HSE06 predicts that alpha-GaGeTe has a computed least direct gap of 0.91 eV and a computed band gap with spin-orbit coupling of 0.82 eV.
HSE06 gives VLaO4 in I41/a a computed least direct gap of 4.91 eV, a density of 5.25 g/cm³ and an energy above competing phases of 41 meV/atom.